Calculated properties

Compound & Case & Functional & Remark & Result \\
\hline
InAs:Cd (F-43m, N_Cd = 6.6×10²⁰ cm⁻³, 3.7% of In sites) & neutral dopants in a periodic supercell, lattice constants fixed at the undoped r2SCAN+rVV10 values, without SOC & HSE06 on r2SCAN geometries & not checked against measurements & band velocity relative to the undoped band's (corrected for the array's band folding, at the Fermi surface) 1; spectral weight kept by the unfolded band (at the Fermi surface) 95 %; share of the band on Cd (at the Fermi surface) 2.7 %; share of the band on the replaced atom before doping (at the Fermi surface) 1.0 % \\
heavily niobium-doped ZnO (P63mc, 6.25% of the zinc replaced, 2.6×10²¹ dopant atoms/cm³) & periodic dopants in charge state q = 0, undoped lattice parameters from r2SCAN, w/o SOC & TASK on r2SCAN geometries & not checked against measurements & band velocity relative to the undoped band's (corrected for the array's band folding, at the Fermi surface) 0.96; spectral weight kept by the unfolded band (at the Fermi surface) 91 %; share of the band on Nb (at the Fermi surface) 4.6 %; share of the band on the replaced atom before doping (at the Fermi surface) 2.7 % \\
InAs (F-43m) with Be on 1.56% of the In sites (2.8×10²⁰ cm⁻³) & periodic array of neutral dopants, at the undoped r2SCAN+rVV10 lattice, no spin-orbit coupling & LAK on r2SCAN geometries & not checked against measurements & band velocity relative to the undoped band's (corrected for the array's band folding, at the Fermi surface) 0.98; spectral weight kept by the unfolded band (at the Fermi surface) 99 %; share of the band on Be (at the Fermi surface) 0.2 %; share of the band on the replaced atom before doping (at the Fermi surface) 0.4 % \\
heavily tin-doped GaN (P63mc, 6.25% of the gallium replaced, 2.7×10²¹ dopant atoms/cm³) & periodic dopants in charge state q = 0, undoped lattice parameters from r2SCAN, w/o SOC & LAK on r2SCAN geometries & not checked against measurements & band velocity relative to the undoped band's (corrected for the array's band folding, at the Fermi surface) 0.87; spectral weight kept by the unfolded band (at the Fermi surface) 72 %; share of the band on Sn (at the Fermi surface) 15 %; share of the band on the replaced atom before doping (at the Fermi surface) 2.3 % \\
As-substituted 2H-MoSe$_{2}$ (P63/mmc, 2.08% of Se replaced, N_As = 6.7×10²⁰ cm⁻³) & periodically doped bulk layered solid, neutral dopants, cell held at the pristine r2SCAN+rVV10 size and shape, no spin-orbit interaction & HSE06 on r2SCAN+rVV10 geometries & not checked against measurements & band velocity relative to the undoped band's (corrected for the array's band folding, at the Fermi surface) 1; spectral weight kept by the unfolded band (at the Fermi surface) 79 %; share of the band on As (at the Fermi surface) 4.3 %; share of the band on the replaced atom before doping (at the Fermi surface) 0.5 % \\
SiC (polytype 4H, P63mc) with 7.6×10²⁰ cm⁻³ of P impurities at 1.56% occupancy of the C sublattice & periodic supercell, dopant charge state q = 0, h site next to 4 Si, undoped r2SCAN cell parameters, site point group 3m, SOC not included & r²SCAN & not checked against measurements; another form is close in energy, and other methods may prefer it & band velocity relative to the undoped band's (corrected for the array's band folding, at the Fermi surface) 1; spectral weight kept by the unfolded band (at the Fermi surface) 98 %; share of the band on P (at the Fermi surface) 2.2 %; share of the band on the replaced atom before doping (at the Fermi surface) 0.3 % \\
InAs:Sn (F-43m, N_Sn = 5.6×10²⁰ cm⁻³, 3.12% of In sites) & neutral dopants in a periodic supercell, lattice constants fixed at the undoped r2SCAN+rVV10 values, without SOC & r²SCAN & not checked against measurements & band velocity relative to the undoped band's (corrected for the array's band folding, at the Fermi surface) 0.96; spectral weight kept by the unfolded band (at the Fermi surface) 77 %; share of the band on Sn (at the Fermi surface) 5.1 %; share of the band on the replaced atom before doping (at the Fermi surface) 2.0 % \\
InP:Sn (F-43m, N_Sn = 7.3×10²⁰ cm⁻³, 3.7% of In sites) & neutral dopants in a periodic supercell, lattice constants fixed at the undoped r2SCAN+rVV10 values, without SOC & LAK on r2SCAN geometries & not checked against measurements; its carriers are neither clearly free nor bound & band velocity relative to the undoped band's (corrected for the array's band folding, conduction band, at the level that one electron per dopant would reach) 0.98; spectral weight kept by the unfolded band (conduction band, at the level that one electron per dopant would reach) 89 %; share of the band on Sn (conduction band, at the level that one electron per dopant would reach) 11 %; share of the band on the replaced atom before doping (conduction band, at the level that one electron per dopant would reach) 2.3 % \\
Sb-doped 4H-SiC (P6₃mc, 1.0×10²¹ cm⁻³, 2.08% of Si sites substituted) & periodic supercell, dopant charge state q = 0, h site next to 4 C, undoped r2SCAN cell parameters, site point group 3m, SOC not included & r²SCAN & not checked against measurements; another form is close in energy, and other methods may prefer it & band velocity relative to the undoped band's (corrected for the array's band folding, at the Fermi surface) 1; spectral weight kept by the unfolded band (at the Fermi surface) 99 %; share of the band on Sb (at the Fermi surface) 7.6 %; share of the band on the replaced atom before doping (at the Fermi surface) 1.5 % \\
zinc-blende SiC (3C, F-43m) with 3.7% Sn substitution on the Si sublattice (1.8×10²¹ dopants/cm³) & periodic dopants in charge state q = 0, undoped lattice parameters from r2SCAN, w/o SOC & LAK on r2SCAN geometries & not checked against measurements & band velocity relative to the undoped band's (corrected for the array's band folding, conduction band, at the level that one electron per dopant would reach) 1; spectral weight kept by the unfolded band (conduction band, at the level that one electron per dopant would reach) 98 %; share of the band on Sn (conduction band, at the level that one electron per dopant would reach) 4.2 %; share of the band on the replaced atom before doping (conduction band, at the level that one electron per dopant would reach) 2.6 % \\
Mo-doped β-Ga$_{2}$O$_{3}$ (C2/m, 4.17% of Ga sites substituted, 1.6×10²¹ cm⁻³) & charge-neutral periodic doping, site bonded to 6 oxygen atoms, cell fixed to the undoped r2SCAN lattice, no spin-orbit interaction & LAK on r2SCAN geometries & not checked against measurements & band velocity relative to the undoped band's (corrected for the array's band folding, conduction band, at the level that one electron per dopant would reach) 0.98; spectral weight kept by the unfolded band (conduction band, at the level that one electron per dopant would reach) 97 %; share of the band on Mo (conduction band, at the level that one electron per dopant would reach) 0.7 %; share of the band on the replaced atom before doping (conduction band, at the level that one electron per dopant would reach) 2.1 % \\
cubic In$_{2}$O$_{3}$ (Ia-3) doped with 1.9×10²¹ cm⁻³ W (6.25% of the In sites) & ordered array of neutral impurities, 6 nearest-neighbor O, pure host's r2SCAN lattice, local symmetry 2, spin-orbit coupling neglected & r²SCAN & not checked against measurements; another form is close in energy, and other methods may prefer it & band velocity relative to the undoped band's (corrected for the array's band folding, at the Fermi surface) 0.90; spectral weight kept by the unfolded band (at the Fermi surface) 84 %; share of the band on W (at the Fermi surface) 9.4 %; share of the band on the replaced atom before doping (at the Fermi surface) 3.4 % \\
bulk InAs (F-43m) in which Y substitutes for 6.25% of the In (N_Y = 1.1×10²¹ cm⁻³) & neutral dopants in a periodic supercell, lattice constants fixed at the undoped r2SCAN+rVV10 values, without SOC & r²SCAN & not checked against measurements & band velocity relative to the undoped band's (corrected for the array's band folding, conduction band, at the level that one electron per dopant would reach) 1.02; spectral weight kept by the unfolded band (conduction band, at the level that one electron per dopant would reach) 84 %; share of the band on Y (conduction band, at the level that one electron per dopant would reach) 4.3 %; share of the band on the replaced atom before doping (conduction band, at the level that one electron per dopant would reach) 3.4 % \\
diamond-cubic Si (Fd-3m) with 3.12% of its atoms replaced by B (1.5×10²¹ cm⁻³) & periodic dopants in charge state q = 0, undoped lattice parameters from r2SCAN, w/o SOC & TASK on r2SCAN geometries & not checked against measurements & band velocity relative to the undoped band's (corrected for the array's band folding, at the Fermi surface) 1; spectral weight kept by the unfolded band (at the Fermi surface) 99 %; share of the band on B (at the Fermi surface) 4.1 %; share of the band on the replaced atom before doping (at the Fermi surface) 3.1 % \\
InGaZnO$_{4}$ (R3m) containing 1.4×10²¹ cm⁻³ of Si_In defects (11.1% of In sites) & periodically doped crystal, Ga and Zn segregated by layer, neutral dopants, cell held at the pristine r2SCAN size and shape, no spin-orbit interaction & HSE06 on r2SCAN geometries & not checked against measurements & band velocity relative to the undoped band's (corrected for the array's band folding, at the Fermi surface) 1.01; spectral weight kept by the unfolded band (at the Fermi surface) 95 %; share of the band on Si (at the Fermi surface) 1.1 %; share of the band on the replaced atom before doping (at the Fermi surface) 2.9 % \\
zinc-blende SiC (3C, F-43m) with 3.12% B substitution on the Si sublattice (1.5×10²¹ dopants/cm³) & periodic dopants in charge state q = 0, undoped lattice parameters from r2SCAN, w/o SOC & LAK on r2SCAN geometries & not checked against measurements & band velocity relative to the undoped band's (corrected for the array's band folding, at the Fermi surface) 1; spectral weight kept by the unfolded band (at the Fermi surface) 95 %; share of the band on B (at the Fermi surface) 1.9 %; share of the band on the replaced atom before doping (at the Fermi surface) 0.9 % \\